compound	symmetry	case	functional	remark	result	experimental value
SbTe2	P-3m1	(11-21) slab	r2SCAN+rVV10	-	specific surface energy 0.3 J m⁻²	-
Be2CdTe3	Cc	-	r2SCAN+rVV10	-	bulk modulus B_0 53 GPa	-
Hf5O2	C2/c	(112) surface	r2SCAN meta-GGA	-	specific surface energy 1.9 J m⁻²	-
tantalum heminitride	P42/mnm	-	r2SCAN meta-GGA	-	average volume per atom 14 Å^3/atom	-
Ca24O36Ru5V	P-3	-	HSE06 hybrid DFT	-	E_form -2.6 eV/atom	-
Al2Ge2O7	C2/c	(11-1) surface, atoms: as cut	r2SCAN meta-GGA	-	semilocal IP 7.22 eV; EA (semi-local DFT) 2.78 eV	-
AsBa4OSb	I4mm	-	r2SCAN+rVV10	-	average volume per atom 34 Å^3/atom	-
rubidium tetracyanoborate	I41/a	-	r2SCAN+rVV10	-	D_calc 1.67 g/cm³; E_hull (compound itself excluded from the hull) 601 meV per atom; E_coh per atom 5.56 eV/atom	density = 1.764 g/cm³ (tetragonal, calculated from X-ray cell)
CrMo8	I4/mmm	-	r2SCAN+rVV10	-	E_form 0.1 eV/atom	-
Hf15O32Ta	P1	-	r2SCAN0	-	D_calc 10.24 g/cm³; E_hull (compound itself excluded from the hull) 9 meV per atom	-
La5RuTe4	I4/m	-	r2SCAN+rVV10	-	average volume per atom 33 Å^3/atom	-
NaBa3SbO6	R-3c	-	HSE06 hybrid DFT	-	calculated lowest direct bandgap 4.84 eV; calculated electronic band gap E_g with SOC included 4.69 eV	-
chalcopyrite As2MgSn	-	(110) slab	r2SCAN meta-GGA	-	non-dissociative H2 adsorption energy with the r2SCAN functional -0.10 eV	-
P2TiW	Imm2	-	r2SCAN meta-GGA	-	elastic shear modulus 120 GPa; Young's modulus 300 GPa	-
In5Sb3SnTe	C2221	-	r2SCAN+rVV10	-	average volume per atom 35 Å^3/atom	-
C5OZr6	C2/m	-	r2SCAN meta-GGA	-	D_calc 6.68 g/cm³; E_hull (compound itself excluded from the hull) -21 meV per atom; E_coh per atom 7.63 eV/atom; total DOS at the Fermi energy 0.21 per eV per atom	-
Hg2MgTe3	Cc	-	the study of doping limits (r2SCAN+rVV10, against HSE06's band edges)	-	depth of the n-type pinning level below the bottom of the conduction band -0.087 eV; p-type Fermi-level pinning energy above the valence-band maximum 0.02 eV	-
orthorhombic yttrium(III) fluoride	-	Sr_Y center	the study of a defect (r2SCAN, against HSE06's band edges, with one trapped carrier's self-interaction removed)	-	E_f(defect) at E_F = (E_V + E_C)/2 for the most favorable chemical potentials -1.57 eV	-
Cu2HgIn2S5	Cm	-	HSE06+D3	-	calculated lowest direct bandgap 0.89 eV; calculated electronic band gap E_g with SOC included 0.89 eV; D_calc 5.56 g/cm³; E_hull (compound itself excluded from the hull) 12 meV per atom	-
AlO3Sb	R3m	(10-11) slab	r2SCAN+rVV10	may be polar	specific surface energy 1.4 J m⁻²	-
Ca3MgTe4	P4/mmm	-	r2SCAN+rVV10	-	average volume per atom 31 Å^3/atom	-
NaTe4Y	P4/nbm	-	HSE06 hybrid DFT	-	calculated lowest direct bandgap 1.65 eV	-
IrO16Zn7	P1	-	r2SCAN meta-GGA	-	E_form -0.8 eV/atom	-
Ba2O(SO4)	C2/m	-	HSE06 hybrid DFT	-	calculated lowest direct bandgap 4.98 eV; calculated electronic band gap E_g with SOC included 4.95 eV	-